bare (100) face of TiN, H2 adsorbed on a full inhibitor layer of N,N-dimethylaniline (bound by PhNMe2 → C8H10N* + ½ H2; 2.2 per nm²), 1.78 nm² cell, gas at 10 Pa / transition-state theory on rev-vdW-DF2//r2SCAN+rVV10 (remark: r2SCAN+rVV10 missed its lab check on layers' densities and losses) / common logarithm of the fraction of sites occupied by the intact molecule at equilibrium at 250 °C, disregarding reactions -7.6
methylated amorphous SiO2 (a model of SiOCH), with 2.8 Si-CH3 and 1.4 OH per nm², HCl adsorbed on a full inhibitor layer of acetic acid (bound by AcOH + OH* → C2H3O2* + H2O; 0.7 per nm²), 1.45 nm² cell, gas at 10 Pa / transition-state theory on r2SCAN+rVV10 (remark: this method missed its lab check on layers' densities and losses; one patch of a glass that a learned potential made; the slab may have a lower form) / common logarithm of the fraction of sites occupied by the intact molecule at equilibrium at 250 °C, disregarding reactions -7.2
amorphous HfO2 with 6.7 OH/nm², tris(cyclopentadienyl)lanthanum adsorbed, 1.19 nm² cell, gas at 10 Pa / transition-state theory on optB88-vdW//r2SCAN+rVV10 (remark: not checked against measurements; one patch of a glass that a learned potential made) / common logarithm of the fraction of sites occupied by the intact molecule at equilibrium at 250 °C, disregarding reactions -0.1
bare W(110), (cyclopentadienyl)tris(dimethylamido)hafnium adsorbed on a full inhibitor layer of hexanethiol (bound by HexSH → C6H13S* + ½ H2; 6.1 per nm²), 1.48 nm² cell, gas at 10 Pa / transition-state theory on r2SCAN+rVV10 (remark: not checked against measurements; with estimated vibrations) / common logarithm of the fraction of sites occupied by the intact molecule at equilibrium at 250 °C, disregarding reactions -10.5
pristine Cu(111), bis(ethylcyclopentadienyl)ruthenium adsorbed on a full inhibitor layer of butyltrihydroxysilane (bound by Si(nBu)(OH)3 → SiC4H11O3* + ½ H2; 5.4 per nm²), less one molecule per cell,, 1.48 nm² cell, gas at 10 Pa / transition-state theory on optB88-vdW//r2SCAN+rVV10 (remark: not checked against measurements; the reference layer relaxed to a lower form; with estimated vibrations) / common logarithm of the fraction of sites occupied by the intact molecule at equilibrium at 250 °C, disregarding reactions -7.8
bare Ru(0001), HfCl4 adsorbed on a full inhibitor layer of butyltrihydroxysilane (bound by Si(nBu)(OH)3 → SiC4H11O3* + ½ H2; 5.1 per nm²), 1.57 nm² cell, gas at 10 Pa / transition-state theory on rev-vdW-DF2//r2SCAN+rVV10 (remark: not checked against measurements; with estimated vibrations) / common logarithm of the fraction of sites occupied by the intact molecule at equilibrium at 250 °C, disregarding reactions -10.4